DFT results

bare C54-TiSi2(001), Si atom (bonded to 3 H and N, and to Si and Ti of the surface) of intact adsorbed trisilylamine, coverage 0.64 per nm²
functional: r2SCAN on r2SCAN+rVV10 geometries
remark: the thin slab distorts; the surface is metastable, as it has a lower form; at best metastable, as a reacted form is lower; a bond of the surface opens
ground-state partial charge on Si from Bader analysis: 2.00 e
QTAIM charge of Si in the presence of the core hole, including the hole's charge: 1.08 e
number of electrons gained by the adsorbate on core-hole formation from Bader analysis, which overestimates the charge transfer: 1.04

α-quartz silica, C–Zr complex (CO–ZrSi), charge +2
functional: r2SCAN meta-GGA
Q_Si (Bader, single atom at r = 3.4 Å from the defect centre): 3.22 e
Q_Si (Bader, single atom at r = 3.5 Å from the defect centre): 3.22 e
Q_O (Bader, single atom at r = 3.8 Å from the defect centre): -1.60 e
Q_O (Bader, single atom at r = 3.9 Å from the defect centre): -1.61 e
Q_Si (Bader, single atom at r = 4.2 Å from the defect centre): 3.21 e
Q_Si (Bader, single atom at r = 4.3 Å from the defect centre): 3.23 e

β-silicon nitride, N monovacancy (VN), charge -3, on the N site with 3 Si at 1.73 to 1.74 Å, atom: Si with 3 N at 1.82 to 1.97 Å and 2 Si at 2.44 Å, 1.3 Å from the defect
functional: r2SCAN meta-GGA
remark: the vacancy's electrons may be shared out unevenly
ground-state q_Bader(Si): 1.58 e
change in Si Bader charge relative to the perfect crystal: -1.50 e

p(2×2) asymmetric-dimer reconstruction of clean Si(100), Si atom (in C3H10NSi; bonded to N and 3 C) of reacted SiMe3(NHSiMe3) (split into C3H9Si (on Si) and C3H10NSi (on Si)), coverage 0.85 per nm²
functional: r2SCAN on r2SCAN+rVV10 geometries
remark: other products may be lower
ground-state partial charge on Si from Bader analysis: 2.87 e
QTAIM charge of Si in the presence of the core hole, including the hole's charge: 2.12 e
number of electrons gained by the adsorbate on core-hole formation from Bader analysis, which overestimates the charge transfer: 0.17

clean CoSi2(111) with the surface stacking sequence Si/Co/Si, surface Si atom (bonded to 3 Co, and to N of the adsorbate; 0.1 Å above the adsorbate-free surface's top heavy atom) beside reacted SiH2(NEt2)2 (split into C8H21N2Si (on Co and Si) and H (on Co)), coverage 0.91 per nm²
functional: r2SCAN on r2SCAN+rVV10 geometries
remark: other products may be lower
ground-state partial charge on Si from Bader analysis: 0.90 e
QTAIM charge of Si in the presence of the core hole, including the hole's charge: 0.01 e

Mo(110) slab with a p(2×1) array of O adatoms in threefold-coordinated hollows (½ monolayer), Si atom (in SiH2; bonded to 2 H, and to 2 O of the surface) of reacted SiH2I2 (split into SiH2 (on O) and 2 × I (on Mo)), coverage 0.89 per nm²
functional: r2SCAN on r2SCAN+rVV10 geometries
remark: other products may be lower
ground-state partial charge on Si from Bader analysis: 2.88 e
QTAIM charge of Si in the presence of the core hole, including the hole's charge: 2.47 e
number of electrons gained by the adsorbate on core-hole formation from Bader analysis, which overestimates the charge transfer: 0.78

bare NiSi(010), in the setting Pnma, whose b is the shortest axis, surface Si atom (bonded to 4 Ni and Si, and to N of the adsorbate; level with the adsorbate-free surface's top heavy atom) beside intact adsorbed N2O, coverage 0.89 per nm²
functional: r2SCAN on r2SCAN+rVV10 geometries
remark: the thin slab distorts; the surface is metastable, as it has a lower form; at best metastable, as a reacted form is lower; a bond of the surface opens
ground-state partial charge on Si from Bader analysis: 0.91 e
QTAIM charge of Si in the presence of the core hole, including the hole's charge: 0.17 e

cubic AlP (aluminum phosphide) [F-43m, cubic], Si_Al at the (111) intrinsic stacking fault, charge +1
functional: r2SCAN (VASP)
Q_Bader(Si), site nearest the fault plane: 1.9 e
minimum Si–P separation for the site nearest the fault plane: 2.285 Å
Si off-site displacement (site nearest the fault plane): 0.00 Å
Bader charge on Si in the bulk-like region far from the fault: 1.9 e
minimum Si–P distance far from the fault plane: 2.286 Å
distance of the Si atom from its ideal site in the bulk-like region far from the fault: 0.00 Å

hexagonal Ru (ruthenium) [P6_3/mmc, hexagonal], Ru-site Si at the energy barrier top for 1/3[1-100] shear on (0001)
functional: r2SCAN meta-GGA
Q_Bader(Si), site nearest the fault plane: 0.32 e
distance between silicon and its closest atom, for Si on the site nearest the fault plane: 2.582 Å
Bader charge on Si in the bulk-like region far from the fault: 0.35 e
Si nearest-neighbour distance far from the fault plane: 2.637 Å
relaxation volume Ω_rel in the bulk-like region distant from the fault: -1.0 Å3

Si-face 4H-SiC(0001) with 1 ML of H in on-top sites, surface Si atom (bonded to 3 C, and to O of the adsorbate; level with the adsorbate-free surface's top heavy atom) beside reacted atomic O (turned into OH (with H from the slab, on Si)), coverage 1.02 per nm²
functional: r2SCAN on r2SCAN+rVV10 geometries
remark: other products may be lower
ground-state partial charge on Si from Bader analysis: 2.89 e
QTAIM charge of Si in the presence of the core hole, including the hole's charge: 2.13 e

pristine (-111) facet of m-ZrO2, Si atom (in C3H9Si; bonded to 3 C, and to O of the surface) of the adsorbed product of the step SiMe3(NMe2) → SiMe3* + NMe2*, coverage 0.75 per nm²
functional: r2SCAN on r2SCAN+rVV10 geometries
remark: the product may have lower forms
ground-state partial charge on Si from Bader analysis: 2.90 e
QTAIM charge of Si in the presence of the core hole, including the hole's charge: 2.23 e
number of electrons gained by the adsorbate on core-hole formation from Bader analysis, which overestimates the charge transfer: 0.25